DFT results

Within PET-OMat-S (machine-learned potential), NiV₂Si₂ (P4/mbm) is found to have a modulus of rigidity (Hill average) of 93.83 GPa, a Hill-averaged Young's modulus of 238.6 GPa, a c11 of 297.8 GPa, a c12 of 120.9 GPa, a c13 of 140.9 GPa and a c33 of 193.6 GPa.
Within HSE03, Ga₂La₄O (I4/mmm) (remark: without LO-TO splitting) is found to have a highest Γ-point phonon frequency of 365 cm⁻¹.
ordered Mg₀.₇₅Cd₀.₂₅Te₀.₂₅S₀.₇₅ (R3m) was studied in r2SCAN, where its total (electronic + ionic) dielectric constant equals 7.4.
Within rVV10, SnSeTe (P3̄m1) is found to have a density of 6.152 g/cm3, an average nearest-neighbor distance of 2.988 Å, a cell length a of 4.256 Å, a unit-cell parameter c of 11.19 Å and a ⟨d_NN⟩ (Sn site, 6-fold coordination) of 2.988 Å.
Sn₂CdMg₂Te₅ (R3m) was studied in PBEsol, where its hole effective mass (harmonic mean over directions) equals 0.798 m₀.
Within HSE06, Cs2HgSnS4 (C2) is found to have a theoretical E_g (direct) of 2.860 eV.
Within r2SCAN, ordered YTe₀.₅S₀.₅ (R3̄m) is found to have a V/N of 25.1 A^3/atom.
Within HISS, ZnPd₄La (Cmmm) (biaxially strained by -1.5% in the (100) plane) is found to have a density of states N(E) averaged over approximately E_F ± 0.2 eV of 0.254 states/eV per atom, a ΔE vs. the undeformed cell of 5.254 meV atom⁻¹ and a mean in-plane stress σ_∥ (positive = tensile) of -3.158 GPa.
SnSi₅C₆ (Pmm2) was studied in GFN1-xTB (tight binding), where its V/N equals 11.6 A^3/atom.
Within PBEsol, ordered In₀.₈Ga₀.₂P₀.₂As₀.₈ (R3m) is found to have a heat of formation of -0.21 eV per atom.
Within r2SCAN, LiTl4Br3I2 (C2/m) is found to have a V/N of 37.1 A^3/atom.
Within HSE06+D3(BJ), Hf3Te2 (I4/mmm) (-0.75% biaxial strain in the (001) plane) is found to have a lowest Γ-point phonon frequency excluding acoustic modes (imaginary reported as negative) of 71.29 cm⁻¹.